Calculated properties

DFT (r2SCAN) run on LiCrAsO [Pmma] finished: mean Bader effective charge QB of Li = 0.89 e, mean Bader effective charge QB of Cr = 1.31 e, mean Bader effective charge QB of As = -0.88 e, mean Bader effective charge QB of O = -1.32 e
DFT (r2SCAN) run on PdAuSb4 [P2_1/c, #14] finished: unscreened Drude plasma frequency ħω_p = 4.16 eV, lowest principal unscreened plasma frequency = 4.02 eV, lowest plasmon energy = 15.66 eV, −ε1/ε2 at 633 nm = 0.00, solar absorptance at zero transmittance = 38 %, T_lum (film thickness 10 nm) = 13 %